DFT results

## α-aluminum oxide [R-3c, rhombohedral], Sb replacing Al, charge -3, spin 1/2, about C1 symmetry, nucleus: Sb with 3 O at 2.12 to 2.34 Å, part of the defect and with the most spin
PBEsol on HSE06 geometries results
remark: this charge is never the stable one
e²qQ/h for ¹²¹Sb: 1163 MHz
Voronoi spin population of the atom: 0.379 electrons